Li4Pd3 (I4/mmm) | LDA | theoretical density: 6.61 g cm⁻³ | decomposition energy ΔE_d (compound minus competing phases): 32 meV per atom | electronic density of states at the Fermi level N(E_F): 0.24 per eV per atom